{"compound": "O vacancy close to the o-Hf0.5Zr0.5O2(100)/a-Al2O3 heterointerface", "system": "2.8 Å into orthorhombic Hf0.5Zr0.5O2 from interface 2, site bonded to 2 Hf + 2 Zr", "method": "HISS", "remark": "one site in one model; shallow levels aren't counted", "lowest-formation-energy charge state at the VBM of orthorhombic Hf0.5Zr0.5O2 [e]": 2, "lowest-formation-energy charge state at the CBM of orthorhombic Hf0.5Zr0.5O2 [e]": -2}
{"compound": "O vacancy with added H near the interface of orthorhombic Hf0.5Zr0.5O2(100) on amorphous SiO2", "system": "orthorhombic Hf0.5Zr0.5O2 side, distance to interface 1 = 5.9 Å", "method": "r2SCAN", "remark": "one site in one model; shallow levels aren't counted; the passivant doesn't stay bonded at the defect; a nearby site is lower; a lower state of another sort isn't counted; its depth differs with its charge", "lowest-formation-energy charge state at the VBM of orthorhombic Hf0.5Zr0.5O2 [e]": 3, "lowest-formation-energy charge state at the CBM of orthorhombic Hf0.5Zr0.5O2 [e]": -1}